formula & symmetry & system & functional & remark & result & lab value \\
\hline
monoclinic WMo$_2$SnTe$_8$ & Pm & Sb$_{Te}$ (site 8 of 8), 1 in 16 & r²SCAN+D3(BJ) & - & DOS within ~0.4 eV of E$_F$ 0.441 states/eV per atom & - \\
CoNiSi4 & P4/mmm & As substituting for Si, under -1% of biaxial strain in the (001) plane, 12.5% As & DFT (PBE) & - & DOS within ~0.4 eV of E$_F$ 0.202 states/eV per atom & - \\
rock-salt tantalum carbide & Fm$\bar{3}$m & neutral V$_{C}$, 32-atom cell & DFT (PBE) & - & DOS within ~0.4 eV of E$_F$ 0.320 states/eV per atom & - \\
rhombohedral MoCoNi$_3$Si$_7$ & R3m & neutral Co$_{i}$, 36-atom cell & DFT (PBEsol) & - & DOS within ~0.4 eV of E$_F$ 0.400 states/eV per atom & - \\
NbW2Mo & P2/m & Hf substituting for Nb, under +1% of biaxial strain in the (001) plane (on the ordered crystal's own axes), 25% Hf & DFT (PBEsol) & - & DOS within ~0.4 eV of E$_F$ 0.486 states/eV per atom & - \\
monoclinic AgCuAl$_2$ & P2/m & - & PBEsol+D3(BJ) & - & DOS within ~0.4 eV of E$_F$ 0.349 states/eV per atom & - \\
cubic titanium carbide & - & neutral V$_{C}$, 32-atom cell & DFT (PBEsol) & - & DOS within ~0.4 eV of E$_F$ 0.228 states/eV per atom & - \\
AuMn & Pm-3m & - & DFT (PBE) & - & DOS within ~0.4 eV of E$_F$ 0.582 states/eV per atom; maximum spin magnetic moment on a single atom 3.719 μB & AuMn (phase not stated): ordered moment 4.6 μB (for Mn, neutron diffraction) \\
fluorite-type lutetium dihydride & Fm$\bar{3}$m & neutral V$_{H}$, 24-atom cell & DFT-LDA & - & DOS within ~0.4 eV of E$_F$ 0.238 states/eV per atom & - \\
hexagonal NbWSe$_4$ & P$\bar{6}$m2 & neutral V$_{W}$, 24-atom cell & GFN1-xTB (tight binding) & - & DOS within ~0.4 eV of E$_F$ 0.898 states/eV per atom & - \\
orthorhombic ScNb$_2$VB$_4$ & Amm2 & Cr$_{V}$, 1 in 4 & DFT (PBE) & - & DOS within ~0.4 eV of E$_F$ 0.455 states/eV per atom & - \\
cubic Laves phase HfV$_2$ & - & - & r2SCAN meta-GGA & - & DOS within ~0.4 eV of E$_F$ 2.155 states/eV per atom & - \\
VSe$_2$ (vanadium diselenide) & - & As$_{Se}$ in a sheet, 4.17% As & DFT (PBEsol) & - & DOS within ~0.4 eV of E$_F$ 0.616 states/eV per atom; spin polarization near E$_F$ 3.71 %; total magnetic moment per cell 6.878 μB; maximum spin magnetic moment on a single atom 0.643 μB & - \\
L12 NbZn3 & Pm-3m & neutral Nb vacancy, 32-atom cell & DFT (PBEsol) & - & DOS within ~0.4 eV of E$_F$ 0.410 states/eV per atom & - \\
4Ha-niobium diselenide & - & - & GFN1-xTB (tight binding) & doubtful: it relaxed to a cell whose proportions differ from the given one's by over 8% & DOS within ~0.4 eV of E$_F$ 1.054 states/eV per atom & - \\
MoAlB MAB phase & Cmcm & - & DFT (PBEsol) & - & DOS within ~0.4 eV of E$_F$ 0.224 states/eV per atom & - \\
monoclinic Sn$_2$Si$_3$C$_4$Ge & Cm & - & DFT-LDA & - & DOS within ~0.4 eV of E$_F$ 0.119 states/eV per atom & - \\
cubic Pa$_3$Sb$_4$ & I$\bar{4}$3d & Zr$_{Pa}$, 8.33% Zr & LAK & - & DOS within ~0.4 eV of E$_F$ 2.089 states/eV per atom & - \\
cubic Cu$_3$NiAl$_4$ & Im$\bar{3}$m & - & DFT (PBE) & - & DOS within ~0.4 eV of E$_F$ 0.231 states/eV per atom; mixing energy relative to NiAl and CuAl in the Pm$\bar{3}$m structure -25.48 meV atom⁻¹ & - \\
tetragonal NaLiSc$_2$Te$_4$ & P4/mmm & Br$_{Te}$ (next to 2 Na and 4 Sc), 25% Br & DFT (PBEsol) & doubtful & DOS within ~0.4 eV of E$_F$ 0.348 states/eV per atom & - \\
rhombohedral Hf$_3$Ti$_2$N$_5$ & R$\bar{3}$m & - & rev-vdW-DF2 & - & DOS within ~0.4 eV of E$_F$ 0.342 states/eV per atom & - \\
B11 TiAg & - & Pd$_{Ag}$, 1 in 16 & DFT (PBEsol) & - & DOS within ~0.4 eV of E$_F$ 0.572 states/eV per atom & - \\
potarite (PdHg) & P4/mmm & In substituting for Hg, 1 in 16 & DFT (PBE) & - & DOS within ~0.4 eV of E$_F$ 0.332 states/eV per atom & - \\
monoclinic Zr$_5$Al$_2$C$_3$ & C2/m & B$_{C}$ (site 2 of 2), 1 in 9 & r2SCAN meta-GGA & - & DOS within ~0.4 eV of E$_F$ 0.333 states/eV per atom & - \\
hexagonal HfAuGa (11$\bar{2}$0) surface & P$\bar{6}$m2 & 6.7 Å film & vdW-DF2 & - & DOS within ~0.4 eV of E$_F$ 0.782 states/eV per atom & - \\
monoclinic NbW$_2$GeSi$_5$ & Cm & - & rev-vdW-DF2 & - & DOS within ~0.4 eV of E$_F$ 0.246 states/eV per atom & - \\
trigonal NbMoAs$_2$ & P$\bar{3}$m1 & Ge$_{As}$ (site 2 of 2), 1 in 16 & r2SCAN meta-GGA & - & DOS within ~0.4 eV of E$_F$ 0.450 states/eV per atom & - \\
Pd5InP & P4/mmm & As substituting for P, 25% As & DFT (PBEsol) & - & DOS within ~0.4 eV of E$_F$ 0.212 states/eV per atom & - \\
Hf2TiWSi8 & C222 & - & DFT-LDA & - & DOS within ~0.4 eV of E$_F$ 0.313 states/eV per atom & - \\
trigonal Pt$_3$TeSe$_5$ & P3m1 & Cl$_{Se}$ (site 4 of 5), 20% Cl & rev-vdW-DF2 & - & DOS within ~0.4 eV of E$_F$ 0.455 states/eV per atom & - \\
monoclinic Fe$_2$Ni$_2$AuCu & Pm & Zn$_{Au}$, 25% Zn & r2SCAN meta-GGA & - & DOS within ~0.4 eV of E$_F$ 0.740 states/eV per atom; spin polarization near E$_F$ -61.29 %; total magnetic moment per cell 28.79 μB; maximum spin magnetic moment on a single atom 3.010 μB & - \\
trigonal TiTaNbC$_3$ & P3m1 & neutral V$_{Nb}$, 24-atom cell & DFT (PBEsol) & - & DOS within ~0.4 eV of E$_F$ 0.270 states/eV per atom & - \\